Computed values

According to TASK on r²SCAN+rVV10 geometries, HfS₂:Br (space group P-3m1) with Br substituting 2.08% of S, [Br_S] = 6.2×10²⁰ cm⁻³ (ordered uncharged dopants in a bulk layered crystal, r2SCAN+rVV10-optimized lattice of the undoped material, spin-orbit effects ignored) (remark: not checked against measurements) has a Fermi level above the conduction band edge (undoped host with as many electrons in jellium) of 0.113 eV.

At the HSE06 on r²SCAN geometries level, GaAlAs₂ in the P-4m2 structure with 6.25% substitution of Al by Si (6.8×10²⁰ cm⁻³) (long-range-ordered alloy, regularly spaced neutral dopants, constrained to the pristine r2SCAN cell, no SO coupling) (remark: not checked against measurements) shows a Fermi level above the conduction band edge (undoped host with as many electrons in rigid bands) of 0.400 eV and a density of states at the Fermi level (undoped host with as many electrons in rigid bands) of 4.9e+21 per eV per cm³.

At the HSE06 on r²SCAN geometries level, bulk InSb (F-43m) in which 3.12% of the indium sites are occupied by germanium (impurity density 4.5×10²⁰ cm⁻³) (neutral dopants in a periodic supercell, lattice constants fixed at the undoped r2SCAN+rVV10 values, without SOC) (remark: not checked against measurements; the sampled k-points may miss some valleys) shows a Fermi level above the conduction band edge (undoped host with as many electrons in jellium) of 0.973 eV.

At the DFT-r2SCAN level, cubic SrTiO3 (Pm-3m) with W on 6.25% of the Ti sites (1.0×10²¹ cm⁻³) (periodic array of neutral dopants, at the undoped r2SCAN lattice, no spin-orbit coupling) (remark: not checked against measurements) shows a Fermi level above the conduction band edge of 0.273 eV.